Computed values

At the r2SCAN meta-GGA level, Zr7O8N4 (P1, triclinic) shows an atomic volume of 12.2 Å³/atom.